Compound	Space group	System	Functional	Remark	Result
Mn3Fe	P63/mmc	-	optB86b-vdW	-	N(E) within ~0.2 eV of EF 1.246 states/eV per atom
orthorhombic TiNb2Ru6Al3	Immm	(001) facet, 19.4 Å film	GGA-PBEsol	-	N(E) within ~0.2 eV of EF 0.432 states/eV per atom
orthorhombic ScNiGa2	Cmcm	(001) facet, 6.4 Å film	GGA-PBEsol	-	N(E) within ~0.2 eV of EF 0.792 states/eV per atom
monoclinic La2PdGe2	C2/m	(010) facet, 6.6 Å film	r²SCAN	-	N(E) within ~0.2 eV of EF 0.671 states/eV per atom
orthorhombic TiMoAl2	Imm2	(010) facet, 8.4 Å film	HSE03	-	N(E) within ~0.2 eV of EF 0.565 states/eV per atom
rhombohedral TiCoAl2	R3m	(11-20) facet, 5.7 Å film	GGA-PBEsol	-	N(E) within ~0.2 eV of EF 0.957 states/eV per atom
PdAuSb2	P-3m1	(10-10) surface, 14.7 Å film	WC	-	N(E) within ~0.2 eV of EF 0.467 states/eV per atom
trigonal ordered SrNi2Ge0.5Si0.5	P-3m1	(10-10) facet, 10.5 Å film	GGA-PBEsol	doubtful	N(E) within ~0.2 eV of EF 0.650 states/eV per atom
tetragonal CaInAs	P4/nmm	(110) facet, 11.7 Å film	HSE	-	N(E) within ~0.2 eV of EF 0.201 states/eV per atom
monoclinic CaMgAuIn	C2/m	-	HSE	-	N(E) within ~0.2 eV of EF 0.357 states/eV per atom
Ni3Sn-type Ni3In	-	-	r²SCAN	-	N(E) within ~0.2 eV of EF 0.845 states/eV per atom; DOS spin polarization near EF -60.40 %; largest atomic spin magnetic moment 0.323 Bohr magnetons
tetragonal Y3Pt2Ni	P4/mmm	(101) facet, 13.0 Å film	HISS	-	N(E) within ~0.2 eV of EF 0.486 states/eV per atom